Computed values

| crystal | case | functional | remark | result |
|---|---|---|---|---|
| N-doped 4H-SiC (P6₃mc, 3.0×10²¹ cm⁻³, 6.25% of Si sites substituted) | neutral dopant in a periodic supercell, quasi-cubic site with 4 C neighbors, undoped r2SCAN lattice parameters, Cs site symmetry, without SOC | HSE06 on r²SCAN geometries | not checked against measurements; another form is close in energy, and other methods may prefer it; the valence band edge is ill-defined | calculated average energy above Ev of the dopant-induced gap band in the majority-spin channel 0.71 eV; calculated onset of the in-gap majority-spin impurity band (VBM set to zero) 0.47 eV; calculated top of the majority-spin in-gap impurity band relative to the VBM 1.00 eV; occupied fraction of the impurity-derived majority-spin gap states 100 %; in-gap IB weight on N (majority spin, ↑) 28 %; contribution from the neighbours of N to the impurity band in the band gap (majority spin) 38 % |
| InGaZnO₄:W (R3m, 25% substitution on the Zn site, [W] = 3.1×10²¹ cm⁻³) | host crystal with unmixed Ga and Zn layers at its undoped r2SCAN lattice constants, regularly spaced neutral dopants on sites with mirror symmetry only, without spin-orbit effects | TASK on r²SCAN geometries | not checked against measurements; another form is close in energy, and other methods may prefer it; its carriers are neither clearly free nor bound; the valence band edge is ill-defined | calculated average energy above Ev of the dopant-induced gap band in the majority-spin channel 2.46 eV; calculated onset of the in-gap majority-spin impurity band (VBM set to zero) 2.05 eV; calculated top of the majority-spin in-gap impurity band relative to the VBM 2.70 eV; occupied fraction of the impurity-derived majority-spin gap states 100 %; in-gap IB weight on W (majority spin, ↑) 73 %; contribution from the neighbours of W to the impurity band in the band gap (majority spin) 14 % |
| SiGe (space group F-43m) doped with N to 1.5×10²¹ cm⁻³ (6.25% substitution of Si) | ordered alloy, neutral dopants in a periodic supercell, undoped r2SCAN lattice parameters, without SOC | HSE06 on r²SCAN geometries | not checked against measurements; its carriers are neither clearly free nor bound | calculated average energy above Ev of the dopant-induced gap band in the majority-spin channel 0.69 eV; calculated onset of the in-gap majority-spin impurity band (VBM set to zero) 0.11 eV; calculated top of the majority-spin in-gap impurity band relative to the VBM 0.89 eV; occupied fraction of the impurity-derived majority-spin gap states 74 %; in-gap IB weight on N (majority spin, ↑) 13 %; contribution from the neighbours of N to the impurity band in the band gap (majority spin) 38 % |
| β-Ga₂O₃ (C2/m) containing W_Ga defects at 6.3×10²⁰ cm⁻³ (1.67% of all Ga sites) | r2SCAN cell dimensions of the dopant-free crystal, periodic neutral dopants on 6-coordinate sites with O ligands, local point group m, spin-orbit effects excluded | LAK on r²SCAN geometries | not checked against measurements; dopant states pin the Fermi level, so the carrier count is an estimate | calculated average energy above Ev of the dopant-induced gap band in the majority-spin channel 3.00 eV; calculated onset of the in-gap majority-spin impurity band (VBM set to zero) 2.99 eV; calculated top of the majority-spin in-gap impurity band relative to the VBM 3.00 eV; occupied fraction of the impurity-derived majority-spin gap states 100 %; in-gap IB weight on W (majority spin, ↑) 80 %; contribution from the neighbours of W to the impurity band in the band gap (majority spin) 9 % |
| 2H-MoSe₂ (P63/mmc) doped on the Se site to Cl/(Cl + Se) = 6.25% (2.0×10²¹ cm⁻³) | bulk layered host at its undoped r2SCAN+rVV10 lattice constants, regularly spaced neutral dopants, without spin-orbit effects | r²SCAN on r²SCAN+rVV10 geometries | not checked against measurements | calculated average energy above Ev of the dopant-induced gap band in the majority-spin channel 0.90 eV; calculated onset of the in-gap majority-spin impurity band (VBM set to zero) 0.55 eV; calculated top of the majority-spin in-gap impurity band relative to the VBM 1.33 eV; occupied fraction of the impurity-derived majority-spin gap states 77 %; in-gap IB weight on Cl (majority spin, ↑) 7 %; contribution from the neighbours of Cl to the impurity band in the band gap (majority spin) 79 % |
| boron-doped 3C-SiC (F-43m) with [B_C] = 7.6×10²⁰ cm⁻³ (1.56% of that sublattice) | periodic neutral impurities, r2SCAN lattice of the undoped host, spin-orbit coupling neglected | r²SCAN | not checked against measurements; its carriers are neither clearly free nor bound; the valence band edge is ill-defined | calculated average energy above Ev of the dopant-induced gap band in the majority-spin channel 0.11 eV; calculated onset of the in-gap majority-spin impurity band (VBM set to zero) 0.04 eV; calculated top of the majority-spin in-gap impurity band relative to the VBM 0.19 eV; occupied fraction of the impurity-derived majority-spin gap states 95 %; in-gap IB weight on B (majority spin, ↑) 13 %; contribution from the neighbours of B to the impurity band in the band gap (majority spin) 13 % |
| β-Ga2O3 (C2/m) with Nb on 4.17% of the Ga sites (1.6×10²¹ cm⁻³) | periodic array of neutral dopants, site beside 6 O, at the undoped r2SCAN lattice, site symmetry m, no spin-orbit coupling | LAK on r²SCAN geometries | not checked against measurements; dopant states pin the Fermi level, so the carrier count is an estimate | calculated average energy above Ev of the dopant-induced gap band in the majority-spin channel 3.37 eV; calculated onset of the in-gap majority-spin impurity band (VBM set to zero) 3.29 eV; calculated top of the majority-spin in-gap impurity band relative to the VBM 3.41 eV; occupied fraction of the impurity-derived majority-spin gap states 100 %; in-gap IB weight on Nb (majority spin, ↑) 82 %; contribution from the neighbours of Nb to the impurity band in the band gap (majority spin) 9 % |
| 4H-SiC (space group P6₃mc) with 1.56% of the C atoms replaced by Al (7.6×10²⁰ cm⁻³) | periodic neutral impurity centers of 3m symmetry, hexagonal site with a first shell of 4 Si, pristine r2SCAN lattice vectors, non-SOC calculation | LAK on r²SCAN geometries | not checked against measurements; another form is close in energy, and other methods may prefer it | calculated average energy above Ev of the dopant-induced gap band in the majority-spin channel 1.01 eV; calculated onset of the in-gap majority-spin impurity band (VBM set to zero) 0.76 eV; calculated top of the majority-spin in-gap impurity band relative to the VBM 1.23 eV; occupied fraction of the impurity-derived majority-spin gap states 100 %; in-gap IB weight on Al (majority spin, ↑) 20 %; contribution from the neighbours of Al to the impurity band in the band gap (majority spin) 30 % |
| 3C-SiC (F-43m) with In on 0.926% of the Si sites (4.5×10²⁰ cm⁻³) | periodic array of neutral dopants, at the undoped r2SCAN lattice, no spin-orbit coupling | r²SCAN | not checked against measurements; its carriers are neither clearly free nor bound; the valence band edge is ill-defined | calculated average energy above Ev of the dopant-induced gap band in the majority-spin channel 0.06 eV; calculated onset of the in-gap majority-spin impurity band (VBM set to zero) 0.03 eV; calculated top of the majority-spin in-gap impurity band relative to the VBM 0.11 eV; occupied fraction of the impurity-derived majority-spin gap states 73 %; in-gap IB weight on In (majority spin, ↑) 8 %; contribution from the neighbours of In to the impurity band in the band gap (majority spin) 20 % |
| P42/mnm SnO₂ containing 8.6×10²⁰ W atoms/cm³ in place of 3.12% of the Sn atoms | periodic neutral impurities, r2SCAN lattice of the undoped host, spin-orbit coupling neglected | TASK on r²SCAN geometries | not checked against measurements; dopant states pin the Fermi level, so the carrier count is an estimate | calculated average energy above Ev of the dopant-induced gap band in the majority-spin channel 1.94 eV; calculated onset of the in-gap majority-spin impurity band (VBM set to zero) 1.93 eV; calculated top of the majority-spin in-gap impurity band relative to the VBM 1.95 eV; occupied fraction of the impurity-derived majority-spin gap states 100 %; in-gap IB weight on W (majority spin, ↑) 71 %; contribution from the neighbours of W to the impurity band in the band gap (majority spin) 9 % |
| 3C-SiC (F-43m) with Al on 0.926% of the C sites (4.5×10²⁰ cm⁻³) | periodic array of neutral dopants, at the undoped r2SCAN lattice, no spin-orbit coupling | TASK on r²SCAN geometries | not checked against measurements | calculated average energy above Ev of the dopant-induced gap band in the majority-spin channel 1.01 eV; calculated onset of the in-gap majority-spin impurity band (VBM set to zero) 0.95 eV; calculated top of the majority-spin in-gap impurity band relative to the VBM 1.07 eV; occupied fraction of the impurity-derived majority-spin gap states 100 %; in-gap IB weight on Al (majority spin, ↑) 19 %; contribution from the neighbours of Al to the impurity band in the band gap (majority spin) 29 % |
| 2H-MoSe₂ (P63/mmc) doped on the Se site to Br/(Br + Se) = 6.25% (2.0×10²¹ cm⁻³) | bulk layered host at its undoped r2SCAN+rVV10 lattice constants, regularly spaced neutral dopants, without spin-orbit effects | LAK on r²SCAN+rVV10 geometries | not checked against measurements; its carriers are neither clearly free nor bound | calculated average energy above Ev of the dopant-induced gap band in the majority-spin channel 0.88 eV; calculated onset of the in-gap majority-spin impurity band (VBM set to zero) 0.50 eV; calculated top of the majority-spin in-gap impurity band relative to the VBM 1.32 eV; occupied fraction of the impurity-derived majority-spin gap states 80 %; in-gap IB weight on Br (majority spin, ↑) 7 %; contribution from the neighbours of Br to the impurity band in the band gap (majority spin) 78 % |
| InGaZnO4 (R3m) with Ti on 25% of the In sites (3.1×10²¹ cm⁻³) | crystal with Ga and Zn in separate layers, periodic array of neutral dopants, at the undoped r2SCAN lattice, no spin-orbit coupling | HSE06 on r²SCAN geometries | not checked against measurements | calculated average energy above Ev of the dopant-induced gap band in the majority-spin channel 2.68 eV; calculated onset of the in-gap majority-spin impurity band (VBM set to zero) 2.54 eV; calculated top of the majority-spin in-gap impurity band relative to the VBM 2.74 eV; occupied fraction of the impurity-derived majority-spin gap states 100 %; in-gap IB weight on Ti (majority spin, ↑) 87 %; contribution from the neighbours of Ti to the impurity band in the band gap (majority spin) 6 % |